Computed values

According to r²SCAN, Ta substituting for Cu at the (211) twin boundary of θ-CuAl2 (number of solute atoms per unit GB area = 2.71 nm⁻²) (remark: may include another fault beside the boundary; a lower, rearranged form isn't counted; the solute changed the boundary's structure) has a minimum Ta-Al internuclear distance of 2.46 Å, a minimum Ta-Cu internuclear distance of 2.54 Å and a GB expansion along the plane normal, referenced to the clean GB of 0.06 Å.

According to r²SCAN, an O atom (bonded to 2 In and 1 Zn; to 3 In without the defect; 1.66 Å from the defect) at interstitial H (charge -1; as a hydroxyl; nearest metals Zn at 2.2 Å, In at 2.4 Å, In at 2.6 Å, In at 2.8 Å and Ga at 3.3 Å) in amorphous In-Ga-Zn-O (In:Ga:Zn = 2:3:1) (remark: such values missed their lab check; a learned potential made the glass; metals trap two of the electrons, and in HSE06 such forms are almost never as stable as charge +1) has a ¹⁷O quadrupolar coupling constant C_Q of 4.37 MHz and an EFG asymmetry parameter η of 0.47.

At the r2SCAN ΔSCF on r2SCAN+rVV10 geometries level, a surface O atom (bonded to 3 Zr, and to Zr of the adsorbate; 0.8 Å below the adsorbate-free surface's top heavy atom) beside the adsorbed product of the step O-Zr(C5H5)(NMe2)2* + O3 → O-Zr(C5H5)(NMe2)(NMeCH2-OOOH)* (earlier: ZrCp(NMe2)3 binds at O-H and loses NMe2 as HNMe2) on hydroxylated monoclinic ZrO2 (-111) facet with 4.5 μ-OH groups per nm² (θ = 0.75 nm⁻²) (remark: its lab check passed, but had no case like this; the product may have lower forms) shows an O 1s BE (vs. E_vac of the adsorbate-free surface, one-point calibration to experiment) of 534.59 eV, an O 1s core-level shift with respect to the substrate line of -0.07 eV, an initial-state part of BE(O 1s) − BE(substrate O 1s) of 0.02 eV and a final-state component of the O 1s CLS (referenced to the substrate line) of -0.09 eV.

According to HISS, gallium on the hafnium site near the interface of a-HfO2 on a-In3GaZn2O8 (at a depth of 5.8 Å in amorphous HfO2 from interface 1, 6-fold coordinated by O) (remark: one site in one model; a metastable level in HSE06; involves a charge at which the stack's own anions bond to each other; the same calculation in HSE06 missed its lab check) has an E(+1/0) − EV, with EV of amorphous In3GaZn2O8 of 1.99 eV.

According to RPBE, a single Ta adatom on bare RuAl(110) (remark: the same calculation in r2SCAN+rVV10 missed its lab check on metal adatoms) has an Eb of the adatom relative to the free atom (negative = bound) of -6.719 eV.

According to RPBE//rev-vdW-DF2, atomic H adsorbed on Al/Co-terminated CoAl(110) precovered with 6.6 CO per nm² (0.91 nm² cell) (remark: the same calculation in rev-vdW-DF2 missed its lab check on clean surfaces) has a formation energy relative to H2(g) of -0.18 eV and a change in E_ads with respect to the pristine surface (positive = less strongly bound) of 0.42 eV.

According to B3LYP-D4/C-PCM, the third transition state in the aqueous cleavage of the Si-N bond of Si(NH2)2(OH)-N(SiH3)2 (a cluster model of silicon nitride) by F⁻ with NH4⁺ (3 further explicit waters, etchant at 1 mol/L, its parts already together, associative path; at this point: Si-O forms and H transfer) has a length of the Si–N bond to the leaving group of 1.757 Å, an imaginary frequency magnitude of 82 cm-1, a length of the forming Si–O bond of 2.669 Å and an angle between the incoming and leaving groups at the reaction center of 173 deg.

At the rev-vdW-DF2 level, the reaction H2O2* → 2 OH* on Ir(111) precovered with 1.9 (MeCp) per nm² (1.61 nm² surface supercell) (remark: this method missed its lab check on clean surfaces' barriers; no saddle was found on the path) shows a maximum energy along the proposed reaction path, relative to the adsorbed reactant of 0.00 eV and a proposed-path E_max relative to infinitely separated product adsorbates of 2.52 eV.

At the r2SCAN+rVV10//rev-vdW-DF2 level, CH3C(CH2)N adsorbed on Al/Cu-terminated η2-CuAl(001) (axes b < c < a) (remark: the same calculation in rev-vdW-DF2 missed its lab check) shows a reaction energy to form it from the gases CH4, NH3 and H2 of 2.22 eV.

At the r²SCAN level, N on O's site next to Si on Hf's site in HfSiO4 (I41/amd) (charge +1) (remark: such values missed their lab check; the frozen core may make Si's shifts 10 to 20% too large) shows an initial-state Si 2p BE shift vs. pristine bulk (one atom, 1.4 Å from defect center) of 2.44 eV, an initial-state Si 2p BE shift vs. pristine bulk (one atom, 2.2 Å from defect center) of 0.40 eV, an initial-state Si 2p BE shift vs. pristine bulk (one atom, 3.0 Å from defect center) of 0.20 eV and an initial-state Si 2p BE shift vs. pristine bulk (one atom, 3.5 Å from defect center) of 0.75 eV.

According to PBE0-D3(BJ)/SMD//B3LYP-D4, oxidation by aqueous ClO⁻ of the Ge–Ge bond in germanium modeled as a GeH(GeH3)2–GeH3 cluster (+3 explicit H2O, 1 M etchant, 1-step oxidation) (remark: this method missed its lab check; only the oxidant's O transfer was searched, and its Cl transfer may be much faster; ωB97M-V's barriers for Ge and SiGe are far above those from measured etch rates) has a free energy of activation ΔG_act (25 °C, max. rise from reactants or any prior minimum) of 110.1 kJ/mol and a lg(k/s⁻¹) per bond from Eyring theory at 25 °C and c(etchant) = 1 mol/L of -6.5.

According to LAK on r2SCAN geometries, a Zn atom (bonded to 4 O at 1.90 to 2.11 Å) in amorphous oxide of In and Zn in the atomic ratio 1:5 (pristine structure from quench run 3) (remark: such values missed their lab check; a learned potential made the glass) has a ⁶⁷Zn quadrupolar coupling constant C_Q of -26.0 MHz.

At the PBEsol ΔSCF on r2SCAN+rVV10 geometries level, a C atom (bonded to 3 H and C) of intact adsorbed acetic acid on fluorinated anatase TiO2(101), with 5.2 terminal F and 5.2 bridging F per nm² (θ = 0.86 nm⁻²) (remark: its lab check passed, but had no case like this) shows a C 1s BE (vs. E_vac of the adsorbate-free surface, one-point calibration to experiment) of 291.59 eV.

At the DD-PBE0 on HSE06 geometries level, the C–Hf complex (C_Si–Hf_Si) in β-trisilicon tetranitride (charge +1, spin 1/2, about C1 symmetry, nucleus: N with 2 Si at 1.73 Å, with the most spin) shows an isotropic hyperfine parameter A_iso of ¹⁴N of 23.9 MHz, a nitrogen-14 anisotropic hyperfine parameter (A∥ − a)/2 of 36.5 MHz, a CQ(¹⁴N) of 4.96 MHz and a ∫(ρ↑ − ρ↓) dV over the atom's Voronoi cell of 0.762 electrons.

According to r2SCAN+rVV10, free-standing Al2O3(-201) (θ parent phase, C2/m, thickness of 6 cation layers) (indexing cell 11.8 × 2.9 × 5.6 Å, surface cell 2×1, H2O coverage per face: 2 per 41 Å²) (remark: the same calculation in HSE06 missed its lab check; sensitive to the arrangement of H; the k-mesh can miss a band edge) has an IP (bulk VBM, average of both sides) of 8.04 eV.

At the harmonic transition-state theory on RPBE//rev-vdW-DF2 level, the elementary step N2H4* ⟶ NH2NH* + H* on a Ru(10-15) surface precovered with 4-isopropyltoluene at 0.6 nm⁻² (1.69 nm² cell, cymene: p-cymene) (remark: the search may have missed a lower arrangement of the layer; any barrier to entering the layer is left out) shows a log10 γ (reaction probability per gas-phase collision with the surface, no blocking by the layer, 300 °C) of -0.8.

At the HSE level, Ga on Si's site next to interstitial Na in α-quartz SiO2 (P3221) (charge +1, spin 1/2, about C1 symmetry, nucleus: Na with 6 O at 2.18 to 2.58 Å, part of the defect, 3.47 Å from the atom with the most spin) (remark: HSE06, which gave the structure, may spread the hole too far; the isotropic part lacks core polarization) shows a smallest-magnitude principal value of the ²³Na hyperfine tensor of -0.36 MHz, a principal ²³Na hyperfine coupling constant (intermediate in magnitude) of -0.47 MHz and a ²³Na HFC principal value Ai (largest in magnitude) of 0.77 MHz.

According to PBEsol on HSE06 geometries, the Fe–Mg complex (Fe_Ga–Mg_Ga) in β-gallium sesquioxide (C2/m, No. 12) (charge 0, spin 2, on the Ga site with 6 O at a mean 2.00 Å and the Ga site with 6 O at a mean 2.00 Å, about C1 symmetry, nucleus: O with 3 Ga at 1.86 to 2.07 Å and 1 Fe at 2.10 Å, 2.1 Å from the atom with the most spin) has an isotropic ¹⁷O HFCC of -13.0 MHz, a ¹⁷O dipolar hyperfine coupling T (A∥ = a_iso + 2T) of -4.43 MHz, a nuclear quadrupole coupling constant of ¹⁷O of -2.52 MHz and a ∫(ρ↑ − ρ↓) dV over the atom's Voronoi cell of 0.108 electrons.

According to r²SCAN, W at the coincidence boundary between Ir (111) and hexagonal wurtzite AlN (000-1) terminated by N (1 solute per 0.77 nm², 4:3 surface unit cell match, twist angle 30°, AlN strain 1% and 1%) (remark: this method missed its lab check; an idealized interface, with no sites tried inside the AlN; the fracture surfaces are metastable) has a Rice-Wang embrittlement energy per solute atom, signed negative for embrittlers and positive for cohesion enhancers, solute ending up on the Ir fracture surface of -0.11 eV and a ΔW_sep (solute on the Ir fracture surface) of -0.02 J/m².

According to transition-state theory on HSE06//r2SCAN+rVV10 with r2SCAN+rVV10's prefactor, S/1T-ZrS2 monolayer (single adatom) (remark: the same calculation in r2SCAN+rVV10 missed its lab check on barriers) has a hopping rate per path in the easiest direction at 25 °C of 36 s⁻¹, a hopping rate per path in the easiest direction at 100 °C of 7300 s⁻¹, a hopping rate per path in the easiest direction at 250 °C of 3.1e+06 s⁻¹ and a hopping rate per path in the easiest direction at 400 °C of 8.9e+07 s⁻¹.

According to HSE, H_i near the Si3N4/Al0.25Ga0.75N interface, both polar faces of Al0.25Ga0.75N (5.7 Å into the amorphous Si3N4 from interface 2, the N face, (000-1), of Al0.25Ga0.75N against Si3N4, bonded to 1 N at charge +1, bonded to 1 Si at charge -1, Fermi level at the VBM of Al0.25Ga0.75N, against H2 molecules) (remark: one site in one model; its rebonding leaves an atom further out short of a bond; the H stays a proton, with its electrons on the stack's own atoms; not checked against measurements) has an E_f (q = 0) of 2.23 eV.

At the r2SCAN+rVV10 level, the reaction SiF4(g) → SiF3* + F* (dissociative adsorption; SiF3 goes to the Ge rest atom and F to the Ge adatom) at an adatom and the nearest rest atom (bare Ge and bare Ge) on clean Ge(111)-2×2 with adatoms (1.66 nm² cell) (remark: not checked against measurements) shows an adsorption energy prior to reaction, negative for binding of -0.25 eV and an energy of the product relative to the separated reactants of -0.05 eV.

According to CCSD(T)//ωB97X-D3(BJ), the vapor-phase conversion of SiH2F2 and BH3 into SiH3F and BH2F by exchange of ligands (remark: not checked against measurements) has a ΔH_rxn at 298 K of 5.7 kJ/mol.

According to r2SCAN+rVV10//rev-vdW-DF2, the reaction SiH4* → SiH3* + H* on Si-terminated CoSi2(111) precovered with 0.7 iPr-dad per nm² (1.49 nm² cell, iPr-dad: 1,4-diisopropyl-1,4-diazabutadiene) (remark: the same calculation in rev-vdW-DF2 missed its lab check on clean surfaces' barriers; DFT didn't follow the whole path) has an activation barrier relative to the adsorbed reactant of 0.38 eV, a reverse reaction barrier with respect to separately adsorbed products of 1.77 eV and a transition-state energy referenced to the vapor-phase reactant of 0.12 eV.